Simulation summary

formula & space group & system & theory & remark & result \\
\hline
boundary diffusion of Sn in hcp Ru along the (112̄2)[11̄00] symmetric tilt boundary & - & - & RPBE & the same calculation in r2SCAN missed its lab check & energy of the segregated solute minus that at its most stable site in bulk Ru -0.53 eV \\
cobalt disilicide & Fm3̄m & Ni on Co's site near Co on Si's site & r²SCAN & not checked against measurements & E_f − E_f(Ni_Si) -0.29 eV \\
t-phase ZrO₂ (space group P42/nmc) with 6.25 cation% Sc and 3.12 cation% W & - & zero stress, one Zr₂₉Sc₂WO₆₄ special quasirandom structure (SQS) & HSE06 on r²SCAN+rVV10 geometries & not checked against measurements & calculated band-gap energy (counting any defect levels) 4.3 eV \\
gaseous MgEt(OH) & - & name: ethyl(hydroxo)magnesium & binary-encounter-Bethe (BEB) theory on G0W0 levels//ωB97X-D3(BJ) & not checked against measurements & Maxwellian electron-impact ionization rate coefficient at Te = 2 eV 4e-16 m³/s; Maxwellian electron-impact ionization rate coefficient at Te = 3 eV 3e-15 m³/s; Maxwellian electron-impact ionization rate coefficient at Te = 5 eV 1.8e-14 m³/s; Maxwellian electron-impact ionization rate coefficient at Te = 10 eV 8.6e-14 m³/s \\
amorphous oxide of In and Ga in the atomic ratio 1:5 & - & O atom (bonded to 1 In and 3 Ga; to 1 In and 2 Ga without the defect; 2.65 Å from the defect) at interstitial H (charge -1; as a hydroxyl; nearest metals Ga at 2.6 Å, Ga at 2.7 Å, Ga at 2.8 Å, Ga at 2.9 Å and Ga at 3.0 Å) & r²SCAN & not checked against measurements; a learned potential made the glass; metals trap two of the electrons, and in HSE06 such forms are almost never as stable as charge +1; includes a lasting rearrangement of the glass; without the cell's charged background, about 0.2 eV higher per unit of positive charge; with the core hole its sign may differ & initial-state oxygen 1s core-electron binding energy minus its mean value in the film without defects 0.32 eV; defect-induced initial-state shift in the O 1s binding energy of the same atom 0.46 eV \\
the aqueous cleavage of the Si-Si bond of Si(SiH3)F2-SiH3 (a cluster model of silicon) by F⁻ & - & 2 further explicit waters, etchant at 1 mol/L, an alternative to the lowest path found, associative path & DLPNO-CCSD(T)/CBS//B3LYP-D4 plus ωB97M-V/SMD solvation & this method missed its lab check; rough, as a constrained structure stands in for a saddle & Gibbs free energy barrier at 25 °C (largest rise from the reactants or any preceding minimum) 59.6 kJ mol⁻¹ \\
2-atom Pt nanocluster on β-Si₃N₄(101̄0) whose surface holds 4.5 NH₂ and 4.5 NH per nm² & - & most stable structure located, not reacted with the substrate & rev-vdW-DF2 & the same calculation in r2SCAN+rVV10 missed its lab check; may include a change of the surface itself; a lower flat form between the capping groups may have been missed & E_form per atom (vs. bulk metal) 2.57 eV \\
amorphous oxide of In and Ga in the atomic ratio 1:2 & - & O vacancy holding one H (charge 0; as H on metal; the missing O was bonded to 1 In and 3 Ga; nearest metals Ga at 1.4 Å, Ga at 2.2 Å, In at 2.3 Å, Ga at 2.7 Å and Ga at 3.3 Å) & HSE06 on r²SCAN geometries & not checked against measurements; a learned potential made the glass; it may ionize in a larger cell; this form is never the stable one in HSE06 & standard deviation of the full EPR spectrum due to In, Ga and H hyperfine splittings 604.4 mT; standard deviation σ of the entire In, Ga and H hyperfine pattern in ESR after removing the nucleus with the largest contribution 36.0 mT; effective fraction of the ~180-atom cell over which the spin is delocalised (participation ratio) 0.030 \\